[r2SCAN molecular dynamics] bare Pt(111), recoil ejection of Pt from the surface, kick along the outward normal to the Pt atom, which has 9 Pt-Pt bonds to the surface and is outermost, 0.80 nm² cell at 0 K (remark: this method missed its lab check on differences between elements' cohesive energies; r2SCAN probably overstates the slab's magnetism; from the kinematics of one elastic head-on hit from behind, so not a sputtering threshold): binary-collision lower limit on the He ion energy needed for the threshold recoil = 94.9 eV, binary-collision lower limit on the Ne ion energy needed for the threshold recoil = 22.0 eV, binary-collision lower limit on the Ar ion energy needed for the threshold recoil = 13.2 eV, binary-collision lower limit on the Kr ion energy needed for the threshold recoil = 8.89 eV, binary-collision lower limit on the Xe ion energy needed for the threshold recoil = 7.77 eV, electron energy at which the maximum energy transfer T_max equals the threshold recoil energy = 459 keV
[r2SCAN molecular dynamics] Si(111):H (1 H per top Si) after H → I exchange at 5.2 sites/nm², recoil ejection of I from the surface, iodine at the very top of the slab, attached through 1 I–Si bond, recoiling perpendicularly outward, 0 K, 1.15 nm² cell (remark: this method missed its lab check on differences between elements' cohesive energies; from the kinematics of one elastic head-on hit from behind, so not a sputtering threshold): binary-collision lower limit on the He ion energy needed for the threshold recoil = 30.6 eV, binary-collision lower limit on the Ne ion energy needed for the threshold recoil = 7.66 eV, binary-collision lower limit on the Ar ion energy needed for the threshold recoil = 4.98 eV, binary-collision lower limit on the Kr ion energy needed for the threshold recoil = 3.79 eV, binary-collision lower limit on the Xe ion energy needed for the threshold recoil = 3.63 eV, electron energy at which the maximum energy transfer T_max equals the threshold recoil energy = 179 keV
[r2SCAN molecular dynamics] free-standing single-layer hexagonal BN, recoil ejection of N from the surface, kick 25° from the outward normal at a random open azimuth to the outermost N, which has 3 N-B bonds to the surface, 4.06 nm² cell at 0 K (remark: from the kinematics of one elastic head-on hit from behind, so not a sputtering threshold): binary-collision lower limit on the He ion energy needed for the threshold recoil = 29.2 eV, binary-collision lower limit on the Ne ion energy needed for the threshold recoil = 20.8 eV, binary-collision lower limit on the Ar ion energy needed for the threshold recoil = 26.2 eV, binary-collision lower limit on the Kr ion energy needed for the threshold recoil = 41.1 eV, binary-collision lower limit on the Xe ion energy needed for the threshold recoil = 57.9 eV, electron energy at which the maximum energy transfer T_max equals the threshold recoil energy = 116 keV
[r2SCAN molecular dynamics] aminated monoclinic HfO2(001), with 3.8 bridging NH2 and 3.8 bridging OH per nm², then modified (added HF: 0.9 per nm²), recoil ejection of F from the surface, primary knock-on atom F, 1.60 Å deeper than the outermost atom, 2 F–Hf bonds to the slab, directed along the normal toward vacuum, 1.06 nm² cell, 0 K (remark: not checked against measurements; the fragment may still share charge with the slab where its flight was stopped; from the kinematics of one elastic head-on hit from behind, so not a sputtering threshold): binary-collision lower limit on the He ion energy needed for the threshold recoil = 17.0 eV, binary-collision lower limit on the Ne ion energy needed for the threshold recoil = 9.81 eV, binary-collision lower limit on the Ar ion energy needed for the threshold recoil = 11.2 eV, binary-collision lower limit on the Kr ion energy needed for the threshold recoil = 16.3 eV, binary-collision lower limit on the Xe ion energy needed for the threshold recoil = 22.2 eV, electron energy at which the maximum energy transfer T_max equals the threshold recoil energy = 78.8 keV
[r2SCAN molecular dynamics] surface formed when 1.6 O atoms per nm² are added to clean Ge(100) with p(2×2) dimer buckling, recoil ejection of Ge from the surface, Ge kicked along the outward surface normal, bonded to the surface by 3 Ge-Ge and 2 Ge-O bonds, 0.82 Å beneath the topmost atom, 1.28 nm² supercell, T = 0 K (remark: this method missed its lab check on differences between elements' cohesive energies; from the kinematics of one elastic head-on hit from behind, so not a sputtering threshold): binary-collision lower limit on the He ion energy needed for the threshold recoil = 29.5 eV, binary-collision lower limit on the Ne ion energy needed for the threshold recoil = 8.58 eV, binary-collision lower limit on the Ar ion energy needed for the threshold recoil = 6.38 eV, binary-collision lower limit on the Kr ion energy needed for the threshold recoil = 5.87 eV, binary-collision lower limit on the Xe ion energy needed for the threshold recoil = 6.36 eV, electron energy at which the maximum energy transfer T_max equals the threshold recoil energy = 166 keV
[r2SCAN molecular dynamics] bare tetragonal SrTiO3(001), SrO-ended, recoil ejection of O from the surface, kick along the outward normal to the O atom, which has 1 O-Ti and 4 O-Sr bonds to the surface and is outermost, 1.21 nm² cell at 0 K (remark: not checked against measurements; the fragment may still share charge with the slab where its flight was stopped; from the kinematics of one elastic head-on hit from behind, so not a sputtering threshold): binary-collision lower limit on the He ion energy needed for the threshold recoil = 15.0 eV, binary-collision lower limit on the Ne ion energy needed for the threshold recoil = 9.72 eV, binary-collision lower limit on the Ar ion energy needed for the threshold recoil = 11.7 eV, binary-collision lower limit on the Kr ion energy needed for the threshold recoil = 17.8 eV, binary-collision lower limit on the Xe ion energy needed for the threshold recoil = 24.8 eV, electron energy at which the maximum energy transfer T_max equals the threshold recoil energy = 65.7 keV
[r2SCAN molecular dynamics] pristine Al(110) after an uptake of 1.1 Cl atoms nm⁻², recoil ejection of Cl from the surface, chlorine at the very top of the slab, attached through 1 Cl–Al bond, recoiling perpendicularly outward, 0 K, 0.90 nm² cell (remark: this method missed its lab check on differences between elements' cohesive energies; the fragment may still share charge with the slab where its flight was stopped; from the kinematics of one elastic head-on hit from behind, so not a sputtering threshold): binary-collision lower limit on the He ion energy needed for the threshold recoil = 13.3 eV, binary-collision lower limit on the Ne ion energy needed for the threshold recoil = 5.24 eV, binary-collision lower limit on the Ar ion energy needed for the threshold recoil = 4.86 eV, binary-collision lower limit on the Kr ion energy needed for the threshold recoil = 5.80 eV, binary-collision lower limit on the Xe ion energy needed for the threshold recoil = 7.23 eV, electron energy at which the maximum energy transfer T_max equals the threshold recoil energy = 73.0 keV
[r2SCAN molecular dynamics] adsorbate-free InP(110), recoil ejection of In from the surface, primary knock-on atom In, 0.64 Å deeper than the outermost atom, 3 In–P bonds to the slab, directed along the normal toward vacuum, 1.47 nm² cell, 0 K (remark: not checked against measurements; from the kinematics of one elastic head-on hit from behind, so not a sputtering threshold): binary-collision lower limit on the He ion energy needed for the threshold recoil = 50.7 eV, binary-collision lower limit on the Ne ion energy needed for the threshold recoil = 13.0 eV, binary-collision lower limit on the Ar ion energy needed for the threshold recoil = 8.63 eV, binary-collision lower limit on the Kr ion energy needed for the threshold recoil = 6.77 eV, binary-collision lower limit on the Xe ion energy needed for the threshold recoil = 6.64 eV, electron energy at which the maximum energy transfer T_max equals the threshold recoil energy = 273 keV